r²SCAN predicts that MgBe3O4 (Cm, monoclinic) (remark: doubtful: it includes the strain energy of another functional's geometry) has an energy of mixing ΔE_mix (reference states: BeO and MgO, both in space group P63mc) of 138.1 meV atom⁻¹.